Computed values

At the r2SCAN level, LuPtGe (Pnma) shows an atomic volume of 18.5 A^3/atom. At the r2SCAN+rVV10 level, TaK3S4 (I-43m) shows a calculated density of 3.14 g cm⁻³, a ΔE vs. competing phases of 33 meV per atom and a cohesive energy (E_coh) of 4.37 eV atom⁻¹. At the an optimally tuned hybrid (PBE-based) level, defect chalcopyrite CdGa2Te4 (I-4) shows a tuned fraction of short-range exact exchange of 30.2 % and a spread of the WF selected for tuning of 3.43 Å². At the PBE level, GdCs3I6 (P-31c) shows an atomic volume of 63.0 A^3/atom. According to r2SCAN, PdRhAs (Pnma) has a calculated density of 10.46 g cm⁻³, a cohesive energy (E_coh) of 4.63 eV atom⁻¹ and a density of states at the Fermi energy of 0.193 per eV per atom. At the r2SCANh level, Li3ZnAlS4 (P21) shows an atomic volume of 18.5 A^3/atom. At the r2SCAN level, InAg2LiF6 (Fm-3m) shows an atomic volume of 12.8 A^3/atom. According to r2SCAN, GaPtRuUSi (P4/nmm) has a ΔH_f of -0.87 eV atom⁻¹.